First-principles data

According to PBE0-D3(BJ)//ωB97X-D3(BJ), the gas-phase dissociative electron attachment e⁻ + Mo(NtBu)2H2 → Mo(NtBu)2H + H⁻ (remark: not checked against measurements) has a 0 K thermochemical threshold energy of 2.38 eV.

At the LAK on r²SCAN geometries level, an O atom (bonded to 1 Ga and 2 Zn; 2.82 Å from the defect) at an O vacancy (charge 0; the missing O was bonded to 3 Ga; nearest metals Ga at 1.4 Å, Ga at 1.7 Å, Ga at 2.1 Å, Ga at 3.5 Å and Ga at 3.5 Å) in amorphous In-Ga-Zn oxide (In:Ga:Zn = 1:3:2) (remark: such values missed their lab check; a learned potential made the glass) shows a C_Q (e²qQ/h) of ¹⁷O of 5.15 MHz.

At the DD-PBE0 level, interstitial H in amorphous In-Ga-Zn oxide (In:Ga:Zn = 4:1:1) (174-atom sample no. 3) (remark: a learned potential made the glass; not checked against measurements) shows a +1/-1 charge-state transition level measured downward from the CBM (each charge at its preferred site, non-hydride configurations excluded at -1) of -0.64 eV and a defect level +1/-1 below EC (positive = below the CBM), with each charge state at its minimum-energy site of -0.47 eV.

At the harmonic transition-state theory on optB88-vdW//rev-vdW-DF2 level, the dissociation of adsorbed CH3CH(CH2)O into adsorbed CH3CH(CH)O and H on Si/Ti-terminated C54 TiSi2(131) (a < b < c setting) (remark: the same calculation in rev-vdW-DF2 missed its lab check on barriers) shows a log10 of the forward rate coefficient in s⁻¹ at 200 °C of 4.2, a log10 of the forward rate coefficient in s⁻¹ at 300 °C of 5.7, a log10 of the forward rate coefficient in s⁻¹ at 400 °C of 6.8 and a common logarithm of the rate constant of the back reaction in s⁻¹ per site, at 300 °C and unit coverages of 7.9.

At the DD-RSH-CAM level, interstitial Li in alpha-Ga2O3 shows a nearest-neighbor Li-O distance (charge state +1) of 1.99 angstrom.

At the r²SCAN+rVV10 level, the reaction O-H* + Ru(EtCp)2 → O-Ru(EtCp)* + EtCpH (Ru(EtCp)2 = bis(ethylcyclopentadienyl)ruthenium) at a full inhibitor layer of aniline (bound by aniline + OH* → C6H6N* + H2O; 2.7 per nm²), less one molecule per cell, on amorphous TiO2 with 4.1 OH per nm² (1.46 nm² cell) (remark: not checked against measurements; one patch of a glass that a learned potential made) shows a reaction energy from the separated reactants to the adsorbed products of -0.43 eV.

At the DFT-PBEsol level, a 6-atom Au cluster on Al(111) (lowest form found, unreacted with the surface) (remark: the same calculation in r2SCAN+rVV10 missed its lab check; a larger cell may hold a lower, longer shape) shows a binding energy per atom relative to isolated adatoms (positive = bound) of 0.18 eV, an adatom detachment energy (one atom, final state an isolated adatom) of 0.25 eV, an energy per atom above the bulk-metal reference of -0.22 eV, an average binding energy per atom of the supported cluster, free-atom reference (positive = bound) of 3.95 eV, an energy cost of dividing into two surface-bound clusters with 4 and 2 atoms of 0.30 eV and an energy cost of dividing into two surface-bound clusters with 3 and 3 atoms of 0.26 eV.

At the r²SCAN+rVV10 level, wurtzite CdSe, 180° domain wall, (11-20) wall plane (the armchair inversion boundary) shows an average cadmium bond length within a domain of 2.642 angstrom, a mean Cd bond length at the domain wall of 2.647 angstrom and a mean Cd bond length at the transition state for domain-wall motion of 2.636 angstrom.

According to r²SCAN+rVV10//rev-vdW-DF2, Hf(HN(CH3)2)(NH)* → Hf(NH)* + HN(CH3)2* on HfN(100) (mixed Hf/N termination) (remark: the same calculation in rev-vdW-DF2 missed its lab check; the program warned about an electronic state) has an energy barrier for the surface reaction from the adsorbed initial state of 0.89 eV.

At the r²SCAN ΔSCF on r²SCAN+rVV10 geometries level, a Zr atom (in C4H14N3Zr; bonded to 3 N, and to 2 N of the surface) of the adsorbed product of the step N-Zr(NMe2)3* + NH3 → N-Zr(NH2)(NMe2)2* + HNMe2 (earlier: Zr(NMe2)4 binds at N-H and loses NMe2 as HNMe2) on β-Si3N4(0001) slab terminated by 6.0 NH2 and 6.0 NH per square nanometer of surface (coverage 0.67 per nm²) (remark: not checked against measurements; the product may have lower forms; less sure for a transition metal in a compound) shows a core-level Zr 3d5/2 binding-energy shift (relative to Zr bonded to 4 N in gaseous Zr(NMe2)4) of -1.04 eV, an initial-state part of the Zr 3d5/2 shift (relative to Zr bonded to 4 N in gaseous Zr(NMe2)4) of -0.24 eV and a final-state (screening) part of the Zr 3d5/2 shift (relative to Zr bonded to 4 N in gaseous Zr(NMe2)4) of -0.80 eV.

According to DFT-HSE06, a Si dangling bond (O_3≡Si•) near the nitrided SiO2/Si(110) interface (6.1 Å into the amorphous SiO2 from interface 1) (remark: one site in one model; a little of the charge lies in the stack's own bands; has a partly filled orbital) has a net spin magnetic moment in charge state -1 of 0.00 μ_B, a nearest-neighbor distance of the Si atom, to O, charge state -1 of 1.707 angstrom, a Q(Si) from IAO analysis, charge state -1 of 0.92 e and a maximum Hirshfeld spin moment on a single atom (Si), charge state -1 of 0.15 μ_B.

At the CCSD(T)//ωB97X-D3(BJ) level, H atom elimination from FeH(CO) upon gas-phase electron capture to leave the Fe(CO)⁻ anion (remark: not checked against measurements) shows a 0 K thermochemical threshold energy of 2.03 eV.